Simulation summary

RhCl3 adsorbed on Si-terminated MnP-type RhSi(011) (axes b < a < c) precovered with 7.6 CH3 per nm², in-plane cell area 1.58 nm² / rev-vdW-DF2 (remark: the layer rearranges into a higher form than its reference, and a lower one may exist; the search may have missed a lower arrangement of the layer) / shortest bond from adsorbate Rh to surface Si 2.29 Å / shortest bond from adsorbate Rh to surface Rh 2.80 Å / shortest bond from adsorbate Cl to surface Rh 2.64 Å / longest Rh-Cl bond length within the adsorbate 2.40 Å